Computed values

A slab model of the (10-10) surface of platinum ditelluride (PtTe₂) (thickness ≈ 14 Å, S substituted for the outermost Te) was studied in PBE, where its D(E) averaged from about 0.2 eV below to about 0.2 eV above E_F equals 0.523 states/eV per atom.

A slab model of the (11-20) surface of AlCu (thickness ≈ 8 Å, Co substituted for the outermost Al) was studied in PBEsol (remark: doubtful), where its D(E) averaged from about 0.2 eV below to about 0.2 eV above E_F equals 0.610 states/eV per atom.

Within PBE, ordered NiGe₀.₅Si₀.₅ (P2₁/m) is found to have a D(E) averaged from about 0.2 eV below to about 0.2 eV above E_F of 0.316 states/eV per atom.

Within PBE, a slab model of the (001) surface of nickel(II) oxide (NiO) (roughly 8 angstroms thick) (remark: not the ground state) is found to have a D(E) averaged from about 0.2 eV below to about 0.2 eV above E_F of 0.544 states/eV per atom, an electron spin polarization in an energy window around E_F of -2.20 % and a highest spin moment of any atom of 1.478 Bohr magnetons.